Crystal  Symmetry  System  Functional  Result
In3Te2S  P-3m1  under biaxial strain of -1.5% in the (0001) plane  MACE-MPA-0 (machine-learned potential)  atomic volume 27.9 Å^3/atom
In2SeS  P63mc  -  PBEsol+D3  min. optical phonon freq. at Γ (imag. as negative) 23.76 cm⁻¹
Nb2Mo2S5Se3  -  nanosheet, strained +3% along both in-plane axes  PW91  electronic density of states near the Fermi level (within about 0.2 eV) 0.496 states/eV per atom
Cu2ScAlO4  C2/m  on the lattice of Cu2InAlO4  PBE+U  CBM effective mass 0.56 m₀
CdZnGa4O8  F-43m  -  RPBE  atomic volume 11.8 Å^3/atom
ScCu2GaO4  P-3m1  -  GW (G0W0 from PBE)  calculated VBM–CBM gap 2.20 eV
CoNi4Si10  R-3m  -  GFN1-xTB (tight binding)  atomic volume 14.6 Å^3/atom
CoPd2NiAl4  I4mm  -  DFT (PBEsol)  mass density 7.055 g/cm^3; avg. NN distance rNN 2.528 Å; cell parameter a 4.139 Å; c lattice constant 12.05 Å; average Pd-site bond length (12 nearest neighbors) 2.683 Å